Calculated properties

* SnAuAs in P3m1: PBEsol elastic Debye temperature 187.7 K
* Cu2BaSi2N in I4/mmm: r²SCAN+rVV10 calculated band gap 0.00 eV
* ZrHfSe4 in C2/m: rVV10 formation energy -1.30 eV/atom
* Al2SSe2 in Imm2: PBEsol (remark: without LO-TO splitting) highest zone-center phonon frequency 477 cm-1